[ωB97M-V//PBE0-D3(BJ)] gas-phase reaction Ir(C5Me5)(chd) + NH3 → Ir(NH2)(chd) + C5Me5H, chd: 1,3-cyclohexadiene (remark: not checked against measurements): enthalpy of reaction at 298 K = 212.1 kJ mol⁻¹, free energy change ΔG for the reaction at 298 K, 1 bar = 196 kJ mol⁻¹, free energy change ΔG for the reaction at 500 K, 1 bar = 184 kJ mol⁻¹, free energy change ΔG for the reaction at 700 K, 1 bar = 173 kJ mol⁻¹
[PW6B95-D3(BJ)//ωB97X-D3(BJ)] gas-phase reaction Hf(CH3O)3Cp + cyclo[NHSiH2NHSiH2] → Hf(cyclo[NSiH2NHSiH2])(CH3O)3 + CpH, second reactant: a molecular model of a silazane ring of two Si; surface modeled: silicon nitride (remark: not checked against measurements; a structure keeps a stray imaginary mode): ΔH_rxn at 298 K = 53.7 kJ mol⁻¹
[PBE0-D3(BJ)//ωB97X-D3(BJ)] the gas-phase protolysis MoH2Cp2 + HI → MoH2CpI + CpH (remark: the same calculation in ωB97M-V missed its lab check on transition metals' reaction enthalpies): ΔH_rxn at 298 K = 129.6 kJ mol⁻¹
[r2SCAN+rVV10//PBE0-D3(BJ)] gas-phase reaction cyclo[CH(SiI3)CHCHCHCH] → cyclo[CHCHCHCHCHI] + SiI2 (remark: not checked against measurements): enthalpy of reaction at 298 K = 285.4 kJ mol⁻¹
[PBE0-D3(BJ)] gas-phase reaction Sn(iPr-amd)2 + H2O → Sn(OH)(iPr-amd) + HiPr-amd, iPr-amd: N,N'-diisopropylacetamidinato (remark: not checked against measurements): enthalpy of reaction at 298 K = 11.3 kJ mol⁻¹, entropy of reaction, ΔS_rxn (T = 298 K, P = 1 bar) = 86 J/(mol K)
[r2SCAN-D4//PBE0-D3(BJ)] gas-phase reaction Al(CH3CH(CH3)O)(N(CH3)2)2 → Al(CH3CH(CH2)O)(N(CH3)2) + HN(CH3)2 (remark: not checked against measurements): enthalpy of reaction at 298 K = 173.8 kJ mol⁻¹
[PBE0-D3(BJ)] gas-phase reaction SiH3Cl + NH3 → SiH2Cl(NH2) + H2: enthalpy of reaction at 298 K = -50.4 kJ mol⁻¹, entropy of reaction, ΔS_rxn (T = 298 K, P = 1 bar) = -19 J/(mol K)
[r2SCAN-D4//PBE0-D3(BJ)] the gas-phase reaction LaEt3 + NH3 → LaEt2(NH2) + C2H6 (remark: not checked against measurements): enthalpy of reaction at 298 K = -107.9 kJ mol⁻¹
[ωB97M-V//PBE0-D3(BJ)] gas-phase reaction Si(CH3)3(N(CH3)2) → Si(CH2)(CH3)(N(CH3)2) + CH4 (remark: not checked against measurements): enthalpy of reaction at 298 K = 201.3 kJ mol⁻¹
[PW6B95-D3(BJ)//ωB97X-D3(BJ)] the gas-phase protolysis Nb((CH3)3CN)(N(CH3)2)3 + HCl → Nb((CH3)3CN)(N(CH3)2)2Cl + HN(CH3)2 (remark: the same calculation in ωB97M-V missed its lab check on transition metals' reaction enthalpies): ΔH_rxn at 298 K = -100.7 kJ mol⁻¹
[r2SCAN+rVV10//PBE0-D3(BJ)] gas-phase reaction SiH3OCH(CH3)2 → CH3CHCH2 + SiH3OH (remark: not checked against measurements): enthalpy of reaction at 298 K = 68.6 kJ mol⁻¹
[CCSD(T)//PBE0-D3(BJ)] gas-phase reaction YF3 + NH3 → YF2(NH2) + HF (remark: not checked against measurements): enthalpy of reaction at 298 K = 120.6 kJ mol⁻¹